Simulation summary

| compound | space group | system | method | remark | result |
|---|---|---|---|---|---|
| monoclinic Ga4TeSeS2 | Cm, monoclinic | - | PET-OMat-S+D3(BJ) (machine-learned potential) | - | atomic volume 24.7 Å³/atom |
| Hg4ZnSe2Te3 | Imm2 | +1.5% shear strain between [001] and [010] | DFT (PBEsol) | without LO-TO splitting | maximum zone-center phonon frequency (no LO-TO splitting) 180 cm-1 |
| triclinic In5GaAl2O12 | P1, triclinic | biaxial ε_∥ = +2%, (100) plane | DFT (PBEsol) | without LO-TO splitting | maximum zone-center phonon frequency (no LO-TO splitting) 686 cm-1 |
| tetragonal PdNi2Tl | P4/mmm, tetragonal | - | r²SCAN+rVV10 | - | calculated bandgap 0.00 eV |
| monoclinic MoIrCuAl3 | P2/m, monoclinic | - | r2SCAN meta-GGA | - | atomic volume 17.1 Å³/atom |
| Ag2CuTaTe4 | P-42m | - | DFT (PBEsol) | - | total (electronic + ionic) dielectric constant 8.8 |
| orthorhombic Nb2PdSi2 | Immm, orthorhombic | +1.5% [100] uniaxial strain | DFT (PBEsol) | - | mean density of states in a window of roughly ±0.2 eV centred on E_F 0.332 states/eV per atom; total energy per atom referenced to zero strain 2.359 meV per atom; longitudinal stress in uniaxial tension (+) or compression (−) 3.438 GPa |
| orthorhombic In3AlP2As2 | Amm2, orthorhombic | - | optPBE-vdW | - | atomic volume 26.7 Å³/atom |
| orthorhombic PbCd2S3 | Imm2, orthorhombic | +4.5% [001] uniaxial strain | HISS | - | calculated minimum direct band gap 2.814 eV |
| orthorhombic KNa2ZnH5 | Immm, orthorhombic | - | PBE0-1/3 | - | calculated bandgap 3.18 eV |
| rhombohedral CdZn3Se2Te2 | R3m, rhombohedral | +0.75% [11-20] uniaxial strain | Stillinger-Weber (force field) | - | lowest Γ-point phonon frequency excluding acoustic modes (imaginary reported as negative) 44.25 cm-1 |
| SrMgAg2In2 | P-3m1 | +1.5% shear strain between [1-100] and [0001] | r2SCAN meta-GGA | - | average nearest-neighbour interatomic distance 2.927 Å; minimum distance from Ag to its nearest neighbors 2.761 Å; first-shell Ag bond distance (max.) 3.060 Å |
| orthorhombic Ca3Mn2O5 | Immm, orthorhombic | - | WC | - | net magnetization 0.67 μB/atom |
| monoclinic RhCuTe4 | P2/m, monoclinic | +1.6% [100] uniaxial strain | r2SCAN meta-GGA | - | lowest Γ-point phonon frequency excluding acoustic modes (imaginary reported as negative) 57.83 cm-1 |
| tetragonal GaAl4As5 | I-4m2, tetragonal | - | TPSS | doubtful: it includes the strain energy of another functional's geometry | formation enthalpy -0.46 eV per atom |
| hexagonal TiCuAl | P63/mmc, hexagonal | - | DFT (PBEsol) | - | lowest Γ-point phonon frequency excluding acoustic modes (imaginary reported as negative) 98.96 cm-1; ρ_ab (phonon-limited, 300 K) 108.0 μΩ·cm; phonon contribution to the c-axis resistivity at room temperature 21.52 μΩ·cm; electron-phonon mass enhancement parameter λ 0.626; mean free path l_e of conduction electrons at room temperature 2.122 nm |
| rhombohedral SrSnF6 | R-3m, rhombohedral | - | PET-MAD-S 1.6+D3(BJ) (machine-learned potential) | - | lowest Γ-point phonon frequency excluding acoustic modes (imaginary reported as negative) -90.58 cm-1 |
| trigonal Mo3HfS7Te | P3m1, trigonal | - | HSE06+D3(BJ) | - | formation enthalpy -1.04 eV per atom |
| InGa2P2Sb | Imm2 | - | PET-OMAD-S (machine-learned potential) | - | bulk modulus 63 GPa |
| rhombohedral Ga2SeS | R3m, rhombohedral | biaxial ε_∥ = -1%, (0001) plane | r²SCAN+D3(BJ) | - | atomic volume 22.6 Å³/atom |
| BaNb2O6 | C2/m | -1.6% uniaxial strain along [001] | SevenNet-l3i5 (machine-learned potential) | - | total energy per atom referenced to zero strain 1.586 meV per atom; longitudinal stress in uniaxial tension (+) or compression (−) -1.979 GPa |
| orthorhombic AlBN2 | Pmn21, orthorhombic | 16 GPa | DFT (PBEsol) | - | lowest Γ-point phonon frequency excluding acoustic modes (imaginary reported as negative) 280.3 cm-1; average lattice thermal conductivity at room temperature 125.2 W/m·K; Tr(κ_L)/3 at room temperature with zero isotopic mass variance 128.3 W/m·K |
| trigonal YScZr | P3m1, trigonal | - | HSE06 hybrid DFT | - | calculated bandgap 0.00 eV |
| tetragonal Cd2SiS4 | I-42m, tetragonal | under uniaxial strain of +3% in the [100] direction, other dimensions fixed | DFT (PBEsol) | - | lowest Γ-point phonon frequency excluding acoustic modes (imaginary reported as negative) 61.73 cm-1; one-third of the trace of the high-frequency dielectric tensor 5.441; mean long-wavelength refractive index 2.333 |